{"compound": "AlB2-type TaB2", "space_group": "P6/mmm, #191", "method": "PBEsol", "density of states within about 0.2 eV of the Fermi level [states/eV per atom]": 0.335, "mean Fermi velocity [10⁵ m/s]": 8.822}
{"compound": "TaTi2Ru", "space_group": "P4/mmm, #123", "system": "fixed ZrTi2Ru cell", "method": "WC", "density of states within about 0.2 eV of the Fermi level [states/eV per atom]": 0.950, "mean Fermi velocity [10⁵ m/s]": 3.397}
{"compound": "VIr3", "space_group": "P63/mmc, #194", "method": "PBEsol", "remark": "doubtful", "density of states within about 0.2 eV of the Fermi level [states/eV per atom]": 0.379}
{"compound": "NbMoPd", "space_group": "P4/nmm, #129", "system": "-1% biaxial strain parallel to (001)", "method": "PBEsol+SOC", "density of states within about 0.2 eV of the Fermi level [states/eV per atom]": 0.675}
{"compound": "BaPtZnIn", "space_group": "R3m, #160", "method": "BLYP", "density of states within about 0.2 eV of the Fermi level [states/eV per atom]": 0.462, "mean Fermi velocity [10⁵ m/s]": 5.101}
{"compound": "In3Ga", "space_group": "Pm-3m", "system": "on the lattice of In3Sn", "method": "WC", "remark": "doubtful", "density of states within about 0.2 eV of the Fermi level [states/eV per atom]": 0.550, "mean Fermi velocity [10⁵ m/s]": 9.806}
{"compound": "BaZn2AgSi", "space_group": "I4mm", "system": "on the lattice of BaMg2AgSi", "method": "HSE06", "density of states within about 0.2 eV of the Fermi level [states/eV per atom]": 0.368}
{"compound": "V5Ni", "space_group": "P2/m, #10", "method": "optB86b-vdW", "density of states within about 0.2 eV of the Fermi level [states/eV per atom]": 1.257}